* CaPdCuZn in R3m, #160, (112̄0) surface, thickness t = 6.4 Å: vdW-DF-C09 calculated electronic band gap 0.00 eV
* Ca₃Mg₇Zn₂ in R3̄m, #166, Zn-site Ag, 1/8 substitution: DFT (r2SCAN) unit-cell edge length a 6.115 Å, lattice constant c 28.27 Å, mean distance between the dopant and its 6 nearest neighbours 2.810 Å, volumetric strain based on volume per atom 0.181 %
* Pd₂ZnIn in Fm3̄m, #225, (110) surface, thickness t = 6.7 Å: DFT (LDA) workfunction 4.90 eV
* Co₂PtNi₂Al₃ in Cmmm, #65, neutral Ni antisite on the Pt site, 32-atom simulation cell: DFT (r2SCAN) average displacement of first-nearest-neighbor atoms away from the defect site -0.035 Å, maximum displacement of a host atom from its unrelaxed position 0.067 Å
* LiBaBiI₃Cl₃ in P1, #1: AM05 (remark: doubtful: it includes the strain energy of another functional's geometry) energy of mixing ΔE_mix (reference states: LiBaBiCl₆ and LiBaBiI₆, both in space group P312) -1.029 meV per atom
* Ba₃Au₃In₆Si₂Ge in Fmm2, #42: DFT (PBEsol) E_f -0.52 eV atom⁻¹
* LaHf₂Ir₂ in I4/mmm, #139, neutral La self-interstitial, 25 atoms per supercell, pure elements as reference: r2SCAN+SOC (remark: doubtful: it includes the strain energy of another functional's geometry) formation energy 3.18 eV
* ScPd2Ga in P63/mmc: PET-MAD-S 1.6 (machine-learned potential) E_f -0.89 eV atom⁻¹
* Y₃AlSe₂ in Immm, #71, (001) surface, thickness t = 6.3 Å: DFT (r2SCAN) workfunction 2.91 eV
* Co₄CuGa₅ in P4/mmm, #123, (110) surface, thickness t = 4.0 Å: PBEsol+DMFT calculated electronic band gap 0.00 eV
* NbMo₄ in Fmmm, #69: PET-MAD-S 1.6 (machine-learned potential) isotropic shear modulus μ (Hill approximation) 87.10 GPa, Young's modulus E in the Hill approximation 222.4 GPa, Poisson's ratio (Voigt–Reuss–Hill average) 0.277, longitudinal wave velocity of the polycrystalline aggregate 5.370 km s⁻¹, v_t (polycrystal) 2.985 km s⁻¹, θ_D from the mean sound velocity 391.2 K; vs expt.: Nb0.2Mo0.8 (alloy, bcc, Im-3m): Debye temperature = 461 K (calorimetric)
* Mn₂CoSn in F4̄3m, #216: HSE03 electronic density of states near the Fermi level (within about 0.4 eV) 0.163 states/eV per atom, spin polarization around the Fermi energy 63.63 %, maximum site-projected spin moment 3.909 μB
* alpha-P₃N₅ in C2/c, #15, N-site Se (site 2 of 3), 1/20 substitution: hybrid DFT (HSE06) unit-cell edge length a 8.229 Å, unit-cell parameter b 5.844 Å, lattice constant c 9.266 Å, mean distance between the dopant and its 3 nearest neighbours 2.305 Å, volumetric strain based on volume per atom 2.013 %
* SrPdP in P-6m2, (11-20) surface, 10.2 Å film: MS-PBEl electronic density of states near the Fermi level (within about 0.2 eV) 0.543 states/eV per atom
* Na3NbSe4 in I-43m: hybrid DFT (HSE06) calculated minimum vertical band gap 2.080 eV, hole effective mass m_h* harmonically averaged over directions 0.647 mₑ
* Rb₅H₃Cl₂ in C2/m, #12, (100) surface, thickness t = 6.2 Å: GAM ionisation energy 3.46 eV